Simulation summary

Ni₂Mo₃O₈ [P6₃mc] | vdW-DF2 | volume: 11.7 Å³/atom